crystal & symmetry & system & method & remark & resonant frequency of phonon–defect scattering [THz] \\
\hline
3C-SiC & No. 216 & W(C), charge state +4, W relaxed off-center, resembling an interstitial–vacancy pair & HSE06 (partly with r2SCAN force constants) + T-matrix & not checked against measurements; the defect's scattering is probably a little low; a weak resonance can come from the cell's size & 2.7 \\